Computed values

Compound & Space group & System & Functional & E$_{form}$ [eV per atom] \\
\hline
Cd$_{0.378}$Pb$_{0.622}$S & No. 225 & random alloy & r2SCAN+rVV10 & -0.68 \\